DFT results

Crystal, Symmetry, System, Method, Remark, Result
wurtzite BeO, P63mc, "F on O's site next to Li on Be's site, in its lowest form at each charge", HSE06, not checked against measurements, minimum principal component of the elastic dipole tensor for q = 0 (positive = expansive) 6.6 eV; median of the three elastic dipole tensor eigenvalues for the defect with charge 0 (positive when the crystal tends to expand) 7.5 eV; maximum eigenvalue of the elastic dipole tensor Pij for q = 0 (positive = expansive) 8.1 eV
alpha-quartz SiO2, P3221, "N on O's site next to interstitial Na, in its lowest form at each charge", DD-r2SCAN, not checked against measurements, minimum principal component of the elastic dipole tensor for q = 0 (positive = expansive) 0.6 eV; median of the three elastic dipole tensor eigenvalues for the defect with charge 0 (positive when the crystal tends to expand) 2.9 eV; maximum eigenvalue of the elastic dipole tensor Pij for q = 0 (positive = expansive) 10.9 eV
V_As + F near the Al2O3/In0.5Ga0.5As(001) interface with cation termination, -, "2.0 Å from interface 1 into the In0.5Ga0.5As, whose upper (001) face is cation-terminated and abuts Al2O3", r2SCAN, one site in one model; includes a wider rearrangement of the stack; not checked against measurements, "energy gained by binding F, relative to interstitial F 6.6 Å into In0.5Ga0.5As, for EF at the In0.5Ga0.5As valence-band edge 1.50 eV; F binding energy, interstitial reference 6.6 Å into the In0.5Ga0.5As (positive = bound), EF at the In0.5Ga0.5As midgap 1.50 eV; energy to release F into an interstitial site 6.6 Å into In0.5Ga0.5As, Fermi level at the In0.5Ga0.5As conduction-band minimum 1.50 eV"
TiC (titanium monocarbide), "Fm-3m, No. 225", "Bi diffusion by exchange with a vacancy, on the C sublattice, in a pair with one C vacancy", PBEsol on r2SCAN geometries, not checked against measurements, solute–vacancy binding energy (positive = attractive) 0.16 eV
ferroelectric LiNbO3, R3c, interstitial Pt, DD-RSH-CAM, a lower state may be missing; a further charge may be stable; the carriers may be the host's own; a charge may not be stable; the guest may have taken a host atom's site; this method missed its lab check, most positive stable charge 6 e
amorphous 10:1:1 indium-gallium-zinc oxide, -, "In atom (bonded to 5 O; to 6 O without the defect; 2.90 Å from the defect) at an O vacancy holding one H (charge +1; as H on metal; the missing O was bonded to 4 In; nearest metals In at 2.1 Å, In at 2.1 Å, In at 2.5 Å, In at 2.9 Å and Zn at 3.7 Å)", HSE06 on r2SCAN geometries, "such values missed their lab check, which had only other elements; a learned potential made the glass; the sign means little, as η is near 1", ¹¹⁵In nuclear quadrupole coupling constant (C_Q) -160 MHz
"Co(0001) surface, no adsorbates or surface termination groups", -, "reaction AlCl3 → AlCl2* + Cl* (dissociative adsorption), surface cell area 0.84 nm²", RPBE//r2SCAN+rVV10, not checked against measurements; other bonds change too, ΔE_rxn from the separated reactants to the product -0.86 eV
β-Si3N4(0001) with 6.0 NH2 and 6.0 NH per nm², -, "reaction N-SiH2Cl* + H → N-SiH2* + HCl (ligand's removal by a hydrogen atom; following N-H* + SiH2Cl2 → N-SiH2Cl* + HCl; the grafted Si is bonded to one NH of the surface), 1.50 nm² cell", r2SCAN+rVV10, not checked against measurements, precursor-state adsorption energy before reaction (negative = bound) -0.19 eV; energy of reaction between isolated reactants and isolated products 0.37 eV; reaction energy excluding product desorption (separated reactants to adsorbed products) 0.24 eV; desorption energy of the volatile product 0.14 eV
NbSi2 (niobium disilicide), "P6222, No. 180", Mo_i defect, r2SCAN, not checked against measurements, Mo defect formation energy (reference: elemental bulk Mo) 4.62 eV
a-In-Ga-O (cation ratio In:Ga = 3:1), -, "O atom (bonded to 3 In and 1 Ga; 1.95 Å from the defect) at an O vacancy (charge +2; the missing O was bonded to 3 In and 1 Ga; nearest metals In at 1.9 Å, In at 2.2 Å, Ga at 2.4 Å, In at 2.6 Å and In at 3.3 Å)", r2SCAN, "not checked against measurements; a learned potential made the glass; without the cell's charged background, about 0.2 eV higher per unit of positive charge; with the core hole its sign may differ", "O 1s binding energy shift without final-state effects, relative to the O average in the defect-free film 0.48 eV; initial-state contribution to the O 1s binding energy shift, referenced to the same atom with no defect present 0.69 eV"
"OH/InAs(110), clean surface", -, "coverage 0.64 × 10¹⁴ cm⁻², molecular state", r2SCAN+rVV10, -, "shortest interfacial O-In bond, adsorbate O to substrate In 2.20 Å; largest change in d(O–H) from the free to the adsorbed molecule -0.001 Å"
W (tungsten), "Im-3m, No. 229", "Bi diffusion by exchange with a vacancy, on the W sublattice, in a pair with one W vacancy", r2SCAN, -, Bader charge on Bi at the saddle point -0.23 e; magnetic moment of Bi at the transition state 0 Bohr magnetons; relaxation volume at the saddle point 1.7 Å^3; d_min(Bi-W) at the TS 2.79 Å
inward diffusion of O at the TiN(100) surface, -, "1.4 O atoms per nm², from the lowest-energy adsorption site to the lowest-energy subsurface site at depth ≤ 2.15 Å", RPBE on rescaled rev-vdW-DF2 geometries, not checked against measurements, overall activation energy (no ZPE) 3.40 eV
Ta(110) + 0.8 Cl nm⁻² (terrace), -, "etch step *TaOCl2 + *Cl → TaOCl3(g) (the Ta is an adatom, and takes Cl from the terrace), surface unit cell of 1.23 nm²", transition-state theory on RPBE//r2SCAN+rVV10, not checked against measurements; a higher saddle may lie on the way; the products lie above the transition state, log10 of the barrier-crossing rate constant in s⁻¹ at 25 °C 1.4; log10 of the barrier-crossing rate constant in s⁻¹ at 250 °C 6.3; log10 of the barrier-crossing rate constant in s⁻¹ at 600 °C 8.9
HfO2, Pca21, "La on Hf's site, net spin 3 μB at charge +2 and 2 μB at charge +1", r2SCAN, the same atoms are lower as another defect; the spin is unsure; one charge would lose its carrier to a band, configuration coordinate displacement ΔQ for the +2/+1 transition 2.74 amu^½ Å; maximum atomic displacement between charge states +2 and +1 0.23 Å
a-InGaZnO4 obtained at a quenching rate of 3 K ps⁻¹, -, "O atom (bonded to 2 In, 1 Ga and 1 Zn; 3.57 Å from the defect) at interstitial H (charge +1; as a hydroxyl; nearest metals Ga at 2.4 Å, Zn at 2.5 Å, In at 2.6 Å, In at 3.1 Å and Zn at 3.1 Å)", r2SCAN, "not checked against measurements; a learned potential made the glass; without the cell's charged background, about 0.2 eV higher per unit of positive charge; with the core hole its sign may differ", "O 1s binding energy shift without final-state effects, relative to the O average in the defect-free film 0.28 eV; initial-state contribution to the O 1s binding energy shift, referenced to the same atom with no defect present 0.12 eV"